Formula, Space group, measured, Functional, Result
KOsMoBr₆, "P3m1, No. 156", -, r2SCAN, mass per unit volume 4.56 g cm⁻³; E_compound − E_competing phases 177 meV per atom; E_coh per atom 3.20 eV/atom
Rb₂PuF₆, "R3̄m, No. 166", -, r2SCAN+rVV10, mass per unit volume 3.13 g cm⁻³; E_compound − E_competing phases 129 meV per atom; E_coh per atom 4.66 eV/atom
MnRhGe, "P6̄2m, No. 189", -, r2SCAN, mass per unit volume 8.63 g cm⁻³; E_compound − E_competing phases -78 meV per atom; E_coh per atom 4.71 eV/atom; electronic DOS g(E_F) 0.27 per eV per atom
FeScO₃, "R3̄, No. 148", -, r2SCAN+U, mass per unit volume 4.51 g cm⁻³; E_compound − E_competing phases 58 meV per atom
OsSbSe, "P2₁3, No. 198", "OsSbSe (arsenopyrite type, P21/c): density = 10.89 g/cm³ (298 K, X-ray density)", PBE, mass per unit volume 10.55 g cm⁻³; E_compound − E_competing phases 247 meV per atom; E_coh per atom 4.49 eV/atom; electronic DOS g(E_F) 1.17 per eV per atom
CsLiCd3Te4, Cm, -, r2SCAN, mass per unit volume 5.25 g cm⁻³; E_compound − E_competing phases 38 meV per atom; E_coh per atom 2.43 eV/atom
La2MnO2Se2, Ibam, -, r2SCAN, mass per unit volume 5.77 g cm⁻³; E_compound − E_competing phases -23 meV per atom; E_coh per atom 5.84 eV/atom
Li2CaSi, P63/mmc, -, r2SCAN, mass per unit volume 1.55 g cm⁻³; E_compound − E_competing phases 117 meV per atom; E_coh per atom 2.74 eV/atom
Cs₄SrSn₃Se₉, "R3, No. 146", -, r2SCAN, mass per unit volume 4.53 g cm⁻³; E_compound − E_competing phases -14 meV per atom; E_coh per atom 3.33 eV/atom
La₂MgHfO₆, "Fm3̄m, No. 225", -, PBE, mass per unit volume 7.26 g cm⁻³; E_compound − E_competing phases 184 meV per atom; E_coh per atom 6.66 eV/atom
Ba₂CoMoO₆, "I4/mmm, No. 139", -, r2SCAN, mass per unit volume 6.61 g cm⁻³; E_compound − E_competing phases 7 meV per atom; E_coh per atom 5.65 eV/atom
NaTl₂ScF₆, "Fm3̄m, No. 225", -, r2SCAN, mass per unit volume 6.22 g cm⁻³; E_compound − E_competing phases -36 meV per atom; E_coh per atom 4.57 eV/atom
VMnCo2, Fm-3m, -, r2SCAN, mass per unit volume 7.82 g cm⁻³; E_compound − E_competing phases -34 meV per atom; E_coh per atom 4.55 eV/atom; electronic DOS g(E_F) 0.66 per eV per atom
Sr₂Rh₃Pb, "R3̄m, No. 166", -, r2SCAN, mass per unit volume 9.05 g cm⁻³; E_coh per atom 4.16 eV/atom; electronic DOS g(E_F) 0.59 per eV per atom
cesium stannate, "Cmcm, No. 63", -, r2SCAN, mass per unit volume 5.60 g cm⁻³; E_compound − E_competing phases -51 meV per atom; E_coh per atom 3.94 eV/atom
U4O11, C2/m, -, r2SCAN+U, mass per unit volume 8.44 g cm⁻³; E_compound − E_competing phases 56 meV per atom
CaLa₂Te₄, "I4̄2d, No. 122", -, r2SCAN+rVV10, mass per unit volume 6.13 g cm⁻³; E_compound − E_competing phases 19 meV per atom; E_coh per atom 4.83 eV/atom
LaCrSe3, Pnma, -, r2SCAN, mass per unit volume 6.02 g cm⁻³; E_compound − E_competing phases 41 meV per atom; E_coh per atom 4.56 eV/atom
Ir₆PtB₃, "P6̄m2, No. 187", -, PBEsol, mass per unit volume 19.07 g cm⁻³; electronic DOS g(E_F) 0.67 per eV per atom
DyI3, P-31m, -, rev-vdW-DF2, mass per unit volume 5.42 g cm⁻³; E_compound − E_competing phases -193 meV per atom
YVO₃, "Pnma, No. 62", -, r2SCAN+U, mass per unit volume 5.53 g cm⁻³; E_compound − E_competing phases -50 meV per atom
LaCoO3, Pnma, "LaCoO3 (perovskite, R-3c): density = 7.3 g/cm³ (from unit-cell volume)", r2SCAN+U, mass per unit volume 7.06 g cm⁻³; E_compound − E_competing phases 9 meV per atom; electronic DOS g(E_F) 0.11 per eV per atom
FeB-type YCu, Pnma, -, r2SCAN, mass per unit volume 5.89 g cm⁻³; E_compound − E_competing phases -39 meV per atom; E_coh per atom 4.25 eV/atom; electronic DOS g(E_F) 0.62 per eV per atom
CaO₃(BrO₃), "Cc, No. 9", -, r2SCAN, mass per unit volume 3.00 g cm⁻³; E_compound − E_competing phases 171 meV per atom; E_coh per atom 3.24 eV/atom